compound	space group	functional	density of electronic states g(E) within roughly 0.4 eV on either side of the Fermi level [states/eV per atom]
Y2MnPt3Si4	P-4m2, #115	WC	0.553